* orthorhombic Mn2InO5 (Pbam): r2SCAN+U O 2p electron count per atom (filled states) 5.0, centre of gravity of the occupied O 2p states with respect to the top of the valence band -3.30 eV
* orthorhombic PuCu6Al6 (Immm): r²SCAN density of states at the Fermi level with spin-orbit coupling 0.35 per eV per atom
* orthorhombic KCaCl3 (Cmcm): HSE theoretical VBM–CBM gap 6.87 eV
* TiP2 (Pnma): r²SCAN Ti 3d contribution to N(EF) in states per eV per Ti atom 0.37, P 3p contribution to N(EF) in states per eV per P atom 0.073
* trigonal Ba3MnSn2O9 (P-3m1): r2SCAN+U asymptotic Curie temperature -13 K
* orthorhombic La4NTeSe2 (Cmcm): r2SCAN+rVV10 EFG Vzz (Se) 2.03 ×10²¹ V/m², electric field gradient asymmetry η at the selenium nucleus 0.00
* CaAlGe (P63/mmc): r²SCAN (remark: metallic, and in good metals electrons carry most of the heat) K/G 1.37, longitudinal wave velocity 5.57 km/s, vt 3.39 km/s, mean acoustic wave velocity 3.74 km/s, ΘD 395 K, minimum lattice thermal conductivity κ_min 0.86 W/(m·K)
* orthorhombic Ca2RhO3 (Immm): HSE theoretical VBM–CBM gap 0.00 eV
* orthorhombic SrAg4Si2 (Cmmm): r²SCAN elastic tensor component C44 51.2 GPa, elastic tensor component C55 27.7 GPa, elastic tensor component C66 45.8 GPa
* rhombohedral Ba6Pd2PtAu (R3): r²SCAN average Ba Bader charge 1.05 e, average Pd Bader charge -1.58 e, average Pt Bader charge -1.75 e, average Au Bader charge -1.42 e
* trigonal Mg2Al2Te2S3 (P-3m1): r2SCAN+rVV10 elastic tensor component C11 94.1 GPa, elastic tensor component C12 30.7 GPa, elastic tensor component C13 12.1 GPa, elastic tensor component C33 51.1 GPa, elastic tensor component C44 12.9 GPa, elastic tensor component C14 2.6 GPa
* monoclinic Sr2Ir2Ga (C2/c), 193Ir Mössbauer spectrum: r²SCAN δIS (Ir, rel. to Ir metal) 1.38 mm/s
* rhombohedral TlLaSe2 (R-3m): r2SCAN+rVV10 E_f -1.65 eV atom⁻¹
* Ca2Co(BO3)2 (C2/m): r2SCAN+U cell volume per atom 10.4 Å3/atom
* trigonal InRh2Te3 (P-3m1): r²SCAN first-neighbor distance r(Rh–Te) 2.61 Å, first-neighbor distance r(In–Rh) 2.75 Å
* tetragonal La4YAg5 (P4/mmm): r²SCAN cell volume per atom 26.9 Å3/atom
* Hf4Ni3P8 (P-4m2): r²SCAN Hf 5d electron count per atom (filled states) 3.2, occupied Hf 5d band centre relative to EF -3.89 eV, Ni 3d electron count per atom (filled states) 8.9, occupied Ni 3d band centre relative to EF -2.50 eV, P 3p electron count per atom (filled states) 3.6, occupied P 3p band centre relative to EF -4.65 eV
* tetragonal Y4CuIn3 (P4/mmm): r²SCAN EFG Vzz (Cu) 1.67 ×10²¹ V/m², electric field gradient asymmetry η at the copper nucleus 0.00, magnitude of the Cu quadrupole coupling constant 8.90 MHz, highest NQR transition frequency for Cu 4.45 MHz
* Pd2Cu2Ag7 (C2/m): r²SCAN Pd 4d electron count per atom (filled states) 9.5, occupied Pd 4d band centre relative to EF -2.45 eV, Cu 3d electron count per atom (filled states) 9.8, occupied Cu 3d band centre relative to EF -2.36 eV, Ag 4d electron count per atom (filled states) 9.9, occupied Ag 4d band centre relative to EF -4.62 eV
* orthorhombic V12PdGa3 (Pmmm): r²SCAN Ga 4p electron count per atom (filled states) 2.7, occupied Ga 4p band centre relative to EF -2.93 eV
* rhombohedral La8AsP3Se4 (R-3m): r2SCAN+rVV10 EFG Vzz (As) 1.07 ×10²¹ V/m², electric field gradient asymmetry η at the arsenic nucleus 0.00, magnitude of the As quadrupole coupling constant 8.05 MHz, highest NQR transition frequency for As 4.02 MHz, EFG Vzz (P) 0.45 ×10²¹ V/m², electric field gradient asymmetry η at the phosphorus nucleus 0.05
* trigonal RbLiRuCl6 (P312): r2SCAN+rVV10 E_f -1.42 eV atom⁻¹
* tetragonal GdAg2 (I4/mmm): r²SCAN Gd 5d contribution to N(EF) in states per eV per Gd atom 0.61, Gd 4f contribution to N(EF) in states per eV per Gd atom 0.033, Ag 4d contribution to N(EF) in states per eV per Ag atom 0.025
* monoclinic KHgBe2F8 (C2/m): r2SCAN shifted to the HSE06 gap long-wavelength limit of the optical refractive index n∞ 1.92, high-frequency dielectric constant ε∞ 3.70, RI at 589 nm 1.18, double refraction at long wavelengths 0.122, Δn(589 nm) 0.894, lowest photon energy with direct absorption coefficient α_dir ≥ 1 μm⁻¹ 1.16 eV
* trigonal Ba3Bi2MgO9 (P-3m1): r²SCAN density of states at the Fermi level 0.019 per eV per atom
* monoclinic NH4Zn(NH3)PO4 (P21/c): r2SCAN+rVV10 hole effective mass along a 5.8 mₑ, hole eff. mass (b direction) 36 mₑ, mh* along c 45 mₑ
* monoclinic FeSeBr7 (Pc): r2SCAN+U+rVV10 first-neighbor distance r(Fe–Br) 2.34 Å, first-neighbor distance r(Se–Br) 2.34 Å
* orthorhombic TaNi2TeSe (Pnma): r2SCAN+rVV10 Ni 3d electron count per atom (filled states) 8.8, occupied Ni 3d band centre relative to EF -2.40 eV, Ta 5d electron count per atom (filled states) 4.0, occupied Ta 5d band centre relative to EF -3.24 eV, Te 5s electron count per atom (filled states) 1.8, occupied Te 5s band centre relative to EF -11.95 eV
* Ti2TaC2 (C2/c): r²SCAN interband part of Im ε(ω) at a photon energy of 0.5 eV 38, interband part of Im ε(ω) at a photon energy of 0.75 eV 27, interband part of Im ε(ω) at a photon energy of 1 eV 22, interband part of Im ε(ω) at a photon energy of 1.25 eV 19, interband part of Im ε(ω) at a photon energy of 1.5 eV 18, interband part of Im ε(ω) at a photon energy of 2 eV 19
* monoclinic La6Pt5Au (C2/m): r²SCAN E_f -1.19 eV atom⁻¹
* BaSrMg2Bi4 (I4mm): r2SCAN+rVV10 magnitude of the Sr quadrupole coupling constant 5.01 MHz, highest NQR transition frequency for Sr 0.835 MHz, EFG Vzz (Mg) 0.07 ×10²¹ V/m², electric field gradient asymmetry η at the magnesium nucleus 0.75, magnitude of the Mg quadrupole coupling constant 0.316 MHz, highest NQR transition frequency for Mg 0.087 MHz
* orthorhombic Sr2Ga2F10·H2O (Cmce): r2SCAN + SOC SOC-induced valence-band spin splitting 0.00 meV, valence-band spin-splitting coefficient α 0.00 eV Å, conduction-band spin splitting Δc 0.00 meV, spin-splitting coefficient α for conduction electrons 0.00 eV Å